First-principles data

Within PBE, a neutral S vacancy defect in Zn3SSeTe (P3m1) (under +0.75% of biaxial strain in the (0001) plane (on the ordered crystal's own axes), 24-atom cell) is found to have an average outward movement of the atoms coordinating the defect site of -0.005 angstrom and a max. displacement of host atoms of 0.737 angstrom.
Within r²SCAN, a neutral Mo antisite on the Nb site (site 2 of 2) in Nb2Mo4IrPt (Pm) (32-atom cell) is found to have an average outward movement of the atoms coordinating the defect site of -0.016 angstrom and a max. displacement of host atoms of 0.087 angstrom.